Within LAK on r2SCAN geometries, an O atom (bonded to 3 In and 1 Zn at 1.93 to 2.18 Å) in non-crystalline InGaZnO4 (defect-free, quenched sample 8) (remark: such values missed their lab check; a learned potential made the glass) is found to have a ¹⁷O quadrupole coupling C_Q (eQV_zz/h) of 1.39 MHz.
Within LAK on r2SCAN geometries, an O atom (bonded to 2 Ga and 1 Zn; 3.44 Å from the defect) at an O vacancy holding one H (charge +1; as H on metal; the missing O was bonded to 1 In and 2 Zn; nearest metals Zn at 1.9 Å, In at 2.1 Å, Zn at 2.4 Å, Zn at 3.0 Å and Zn at 3.0 Å) in amorphous In-Ga-Zn-O (In:Ga:Zn = 1:3:6) (remark: such values missed their lab check; a learned potential made the glass) is found to have a ¹⁷O quadrupole coupling C_Q (eQV_zz/h) of 5.10 MHz.
An O atom (bonded to 4 Zn; 2.91 Å from the defect) at interstitial H (charge -1; as a hydroxyl; nearest metals Ga at 2.3 Å, Zn at 2.5 Å, Zn at 2.5 Å, Zn at 2.5 Å and Ga at 2.6 Å) in amorphous In-Ga-Zn-O (In:Ga:Zn = 4:2:3) was studied in LAK on r2SCAN geometries (remark: such values missed their lab check; a learned potential made the glass; it may ionize in a larger cell; metals trap two of the electrons, and in HSE06 such forms are almost never as stable as charge +1), where its ¹⁷O quadrupole coupling C_Q (eQV_zz/h) equals -2.22 MHz.
An O atom (bonded to 3 In at 2.06 to 2.12 Å) in non-crystalline In2O3 (defect-free, quenched sample 4) was studied in LAK on r2SCAN geometries (remark: such values missed their lab check; a learned potential made the glass), where its ¹⁷O quadrupole coupling C_Q (eQV_zz/h) equals 4.33 MHz.